Simulation summary

| formula | symmetry | functional | result |
|---|---|---|---|
| MgRhSb | No. 216 | r2SCAN | average partial charge on magnesium by Bader partitioning 1.59 e; average partial charge on rhodium by Bader partitioning -1.41 e; average partial charge on antimony by Bader partitioning -0.19 e |
| ScHfGa4 | No. 71 | r2SCAN | average partial charge on scandium by Bader partitioning 1.41 e; average partial charge on hafnium by Bader partitioning 1.27 e; average partial charge on gallium by Bader partitioning -0.67 e |
| C12H10Cl2N2Zn | P-1 | r²SCAN+rVV10 | average partial charge on nitrogen by Bader partitioning -1.35 e; average partial charge on hydrogen by Bader partitioning 0.09 e; average partial charge on zinc by Bader partitioning 1.18 e; average partial charge on carbon by Bader partitioning 0.16 e; average partial charge on chlorine by Bader partitioning -0.68 e |
| PrCd3P3 | No. 194 | r2SCAN | average partial charge on praseodymium by Bader partitioning 1.77 e; average partial charge on cadmium by Bader partitioning 0.61 e; average partial charge on phosphorus by Bader partitioning -1.20 e |
| Rb3TiBr7 | No. 8 | r²SCAN+rVV10 | average partial charge on rubidium by Bader partitioning 0.86 e; average partial charge on titanium by Bader partitioning 1.95 e; average partial charge on bromine by Bader partitioning -0.65 e |
| VMoAu | No. 12 | r2SCAN | average partial charge on vanadium by Bader partitioning 0.68 e; average partial charge on molybdenum by Bader partitioning -0.24 e; average partial charge on gold by Bader partitioning -0.43 e |
| V2Pd9Ga | No. 123 | r2SCAN | average partial charge on vanadium by Bader partitioning 1.30 e; average partial charge on palladium by Bader partitioning -0.36 e; average partial charge on gallium by Bader partitioning 0.66 e |
| YTi2TaO8 | No. 12 | r2SCAN | average partial charge on yttrium by Bader partitioning 2.27 e; average partial charge on titanium by Bader partitioning 2.35 e; average partial charge on tantalum by Bader partitioning 3.05 e; average partial charge on oxygen by Bader partitioning -1.25 e |
| BaIrAl3 | No. 74 | r2SCAN | average partial charge on barium by Bader partitioning 1.14 e; average partial charge on iridium by Bader partitioning -5.01 e; average partial charge on aluminum by Bader partitioning 1.29 e |
| Ba2Al3 | No. 15 | r2SCAN | average partial charge on barium by Bader partitioning 1.07 e; average partial charge on aluminum by Bader partitioning -0.71 e |
| YMnF7 | No. 14 | r²SCAN+U | average partial charge on yttrium by Bader partitioning 2.45 e; average partial charge on manganese by Bader partitioning 2.32 e; average partial charge on fluorine by Bader partitioning -0.68 e |
| TiIrPdAl | No. 216 | r2SCAN | average partial charge on titanium by Bader partitioning 1.57 e; average partial charge on iridium by Bader partitioning -2.36 e; average partial charge on palladium by Bader partitioning -1.12 e; average partial charge on aluminum by Bader partitioning 1.91 e |
| Zn2Ga3Al7 | No. 10 | r2SCAN | average partial charge on zinc by Bader partitioning -0.19 e; average partial charge on gallium by Bader partitioning -0.76 e; average partial charge on aluminum by Bader partitioning 0.38 e |
| ZrRuIrIn | No. 216 | r2SCAN | average partial charge on zirconium by Bader partitioning 1.72 e; average partial charge on ruthenium by Bader partitioning -0.79 e; average partial charge on iridium by Bader partitioning -1.49 e; average partial charge on indium by Bader partitioning 0.56 e |
| BaNi2Bi2 | No. 139 | r2SCAN | average partial charge on barium by Bader partitioning 1.27 e; average partial charge on nickel by Bader partitioning -0.24 e; average partial charge on bismuth by Bader partitioning -0.40 e |
| TiPdPt4 | No. 65 | r2SCAN | average partial charge on titanium by Bader partitioning 1.70 e; average partial charge on palladium by Bader partitioning -0.18 e; average partial charge on platinum by Bader partitioning -0.38 e |